RS-DDH+SOC gives InBiTa<sub>2</sub>O<sub>8</sub> (No. 2) ((001) plane strained biaxially by -1.6%) a calculated band gap of 4.6 eV.
r²SCAN gives NiB<sub>4</sub> (No. 166) ((0001) plane strained biaxially by -2%) a calculated band gap of 0.0 eV.
WC gives Pt<sub>3</sub>Cd<sub>2</sub>Cu (No. 164) a calculated band gap of 0.0 eV.
r2SCAN0 predicts that Sb<sub>2</sub>Se<sub>2</sub>Te (No. 160) (remark: doubtful: the step to a band edge, which was taken from another method's bands, may not hold here) has a calculated band gap of 0.8 eV.